With r2SCANh, we obtain for MgCu16Ca7S16 (P-3m1, No. 164) a calculated Eg of 2.06 eV.

Calculations on Cu16Sr8O15Se (Fmm2, No. 42) with HSE06 yield a calculated Eg of 3.09 eV.

Calculations on ordered CdSe0.5S0.5 (P3m1, No. 156) with HSE06 yield a calculated Eg of 1.72 eV.

Calculations on ZnMg2Te3 (Cc, No. 9) with SCAN yield a calculated Eg of 2.47 eV.

With G0W0 with spin-orbit coupling, we obtain for ScYSe3 (Cmcm, No. 63) a calculated Eg of 1.30 eV.

Calculations on V4O7 (P-1) with r2SCAN+U+rVV10 yield a calculated Eg of 0.26 eV. Measurements on V4O7 (P-1) find a band gap of 0.15 eV.

Calculations on Ag2GeO3 (P212121, No. 19) with an optimally tuned hybrid with spin-orbit coupling yield a calculated Eg of 2.27 eV. Experimentally, Ag2GeO3 (phase not stated) has a band gap of 1.8 eV.

With DD-RSH-CAM, we obtain for Hf2Er2O7 (Fd-3m, No. 227) (remark: 4f levels left out) a calculated Eg of 5.65 eV.